Relaxed structures from a DFT study of a free-standing (001) film of 6 cation layers cut from polar orthorhombic (Pca21) Hf0.5Zr0.5O2; polar axis c, Hf and Zr in alternate planes, 1×2 cell, with 2 × (OH⁻ added on the positive face and H⁺ added on the negative face), doped with 1 Ti for Hf per 53 Å² cell

They can include metastable forms, forms that only their symmetry keeps from distorting, and reference structures, such as a clean host or a free molecule. Many lattices were held, and may come from another functional. Learned potentials proposed many of the starting structures, and made any amorphous part.

A film (4 H, 11 Hf, 50 O, 1 Ti and 12 Zr atoms), relaxed in r2SCAN+rVV10:
78
Lattice="5.0381 0 0 -0.0032 10.4978 0 0 0 30.5" pbc="T T F"
H 1.404 1.921 7.017
O 2.029 1.282 7.39
O 2.597 4.212 7.445
H 3.365 4.823 7.4
O 4.597 6.021 8.069
O 0.524 8.641 8.163
O 0.2 3.236 8.299
O 4.296 0.613 8.66
Zr 3.454 2.469 8.682
Hf 1.1 4.94 8.757
Hf 1.086 10.466 8.792
Zr 3.965 7.739 8.861
O 2.271 6.52 9.729
O 2.675 9.217 9.756
O 2.092 1.332 10.003
O 2.596 3.895 9.991
O 0.3 4.664 10.671
O 4.593 7.241 10.676
O 0.353 9.853 10.723
O 4.424 2.114 10.804
Hf 3.614 0.262 11.125
Zr 1.403 8.092 11.139
Hf 3.535 5.396 11.21
Zr 1.212 2.805 11.29
O 2.246 6.63 12.384
O 2.72 9.265 12.364
O 2.225 1.354 12.486
O 2.643 4.033 12.499
O 4.583 0.657 13.098
O 4.57 5.904 13.086
O 0.407 8.508 13.117
O 0.346 3.295 13.195
Zr 3.62 2.436 13.728
Zr 3.664 7.721 13.684
Hf 1.293 10.325 13.693
Hf 1.267 5.095 13.753
O 2.254 6.496 14.945
O 2.674 9.143 14.933
O 2.238 1.233 15.006
O 2.671 3.883 15.017
O 4.584 1.966 15.63
O 0.324 4.606 15.604
O 4.553 7.212 15.614
O 0.301 9.834 15.558
Hf 3.635 0.199 16.236
Hf 3.624 5.403 16.242
Zr 1.261 8.06 16.177
Zr 1.286 2.815 16.282
O 2.237 6.611 17.45
O 2.636 9.269 17.441
O 2.693 4.049 17.548
O 2.279 1.387 17.55
O 4.645 0.666 18.107
O 0.33 3.353 18.128
O 4.653 5.973 18.134
O 0.327 8.566 18.112
Zr 3.565 7.694 18.6
Zr 3.664 2.48 18.807
Hf 1.311 10.313 18.769
Hf 1.363 5.115 18.867
O 2.884 9.187 19.917
O 2.56 3.742 20.036
O 2.294 6.685 20.025
O 2.316 1.14 20.078
O 4.756 1.829 20.646
O 0.241 4.634 20.59
O 0.414 9.599 20.725
Hf 3.67 0.077 21.224
Zr 1.354 2.782 21.295
Zr 1.692 8.116 21.435
Ti 4.893 5.212 22.287
O 0.494 6.894 22.433
O 2.655 1.561 22.523
O 2.913 9.224 22.493
O 3.159 5.267 22.775
O 0.823 3.836 22.979
H 2.445 4.727 23.154
H 2.634 1.551 23.483
